Computed values

Calculations on F-43m 3C-SiC with B impurities filling 6.25% of the C sites (N_B = 3.0×10²¹ cm⁻³) (periodically repeated neutral dopants, lattice constants fixed at the undoped r2SCAN values, no SOC) with HSE06 on r2SCAN geometries (remark: not checked against measurements) yield a mean energy of the B p level in the valence band (above the valence band edge) of -0.90 eV, a bottom of the B p level in the valence band (above the valence band edge) of -1.04 eV, a top of the B p level in the valence band (above the valence band edge) of -0.77 eV, a filling of the B p level in the valence band of 100 % and a share on B of the B p level in the valence band of 27 %.